Compound  Space group  Case  Method  Remark  Surface energy per unit area [J m⁻²]
ZrCuGa  Pnma  (010) surface, 6.2 Å film  PBEsol  -  2.00
Ag5In2Sn2(010)  P-1, no. 2  10.1 Å thick layer  HSE06  doubtful: it includes the strain energy of another functional's geometry  0.50
Ti5In6  Immm  (001) surface, 19.8 Å film  r2SCAN+D3(BJ)  -  1.69
YFeB  P4/nmm  (100) surface, 8.8 Å film  rev-vdW-DF2  doubtful: it includes the strain energy of another functional's geometry  2.11
Ti4CoCu3(100)  I4mm, no. 107  4.3 Å thick layer  r²SCAN  -  1.84
Pb4SnSSe4(100)  I4/m, no. 87  9.5 Å thick layer  LAK  doubtful: it includes the strain energy of another functional's geometry  0.25
BaTiO3(001)  C2/c, no. 15  8.9 Å thick layer  HISS  doubtful: it includes the strain energy of another functional's geometry  0.74
CsMnBr3(10-10)  P6_3/mmc, no. 194  6.5 Å thick layer  HSE06  not the ground state  0.08
SrAg2Zn2(100)  P4/nmm, no. 129  4.5 Å thick layer  PET-OMat-S (machine-learned potential)  -  0.61
NbTe4  P4/mcc  (100) surface, 13.0 Å film  HSE06  -  0.13
LaPtBi  P63mc  (11-20) surface, 7.1 Å film  MACE-MPA-0 (machine-learned potential)  -  0.81
CoPdSb2(10-10)  P-3m1, no. 164  6.8 Å thick layer  HISS  doubtful: it includes the strain energy of another functional's geometry  1.02
RhNi4Al5  P4/mmm  (110) surface, 8.2 Å film  r2SCAN+rVV10  doubtful: it includes the strain energy of another functional's geometry  2.04
TiCoAl(100)  Cmcm, no. 63  7.7 Å thick layer  HSE12  doubtful: it includes the strain energy of another functional's geometry  2.36
Ga2AlAsSe3(010)  Cm, no. 8  7.7 Å thick layer  PBEsol  doubtful: the cells may differ in a second way, such as a distortion that only some of them made, so their differences needn't come from the stated change  0.41
NbW4  C2/m  (100) surface, 13.0 Å film  HSE03  doubtful: it includes the strain energy of another functional's geometry  3.82